Calculated properties

compound  symmetry  theory  elastic shear modulus [GPa]  Young's modulus of elasticity [GPa]
Mg2Al2Se4S  P-3m1  r2SCAN meta-GGA  18  44